Computed values

Si2As2H7 in P-1, #2 by r2SCAN -> formation energy 0.0 eV/atom
Ta2MnSi6 in Immm, #71 by r2SCAN -> formation energy -0.3 eV/atom